HCO* → CO* + H* on Mo(111) was studied in harmonic transition-state theory on r2SCAN+rVV10//rev-vdW-DF2 (remark: the same calculation in rev-vdW-DF2 missed its lab check on barriers), where its log10 k_fwd (s⁻¹) at 200 °C equals 12.9, its log10 k_fwd (s⁻¹) at 300 °C equals 12.9, its log10 k_fwd (s⁻¹) at 400 °C equals 13.0 and its log10 of the site-normalized backward rate constant in s⁻¹ at unit coverages, 300 °C equals 6.4.

Within harmonic transition-state theory on RPBE//rev-vdW-DF2, the reaction Ru(dmbd)(CO)3* + O* → Ru(dmbd)(CO)2* + CO2* on Ru(0001) precovered with 7.5 O per nm² (1.59 nm² cell, dmbd: 2,3-dimethylbutadiene) (remark: an adsorbed state may be short-lived; the barrier may be too high, as the path starts above the reactants' lowest state; only an estimate, as no saddle converged; may be too fast, as any rise to the separated fragments isn't counted) is found to have a log10(kf/s⁻¹) at 200 °C, per site at unit coverages of -13.2, a log10(kf/s⁻¹) at 300 °C, per site at unit coverages of -8.4 and a log10(kf/s⁻¹) at 400 °C, per site at unit coverages of -5.1.